DFT results

crystal & case & method & remark & weakest principal phosphorus-31 hyperfine coupling [MHz] & intermediate-magnitude principal value of the ³¹P hyperfine tensor [MHz] & ³¹P A-tensor principal component of greatest magnitude [MHz] \\
\hline
GaP & Cr$_{\mathrm{Ga}}$, charge 0, spin 3/2, about C3v symmetry, nucleus: P with 4 Ga at 2.35 to 2.36 Å, 5.9 Å from the atom with the most spin, mean of 3 alike & HSE & the isotropic part lacks core polarization & 5.89 & 6.09 & 7.12 \\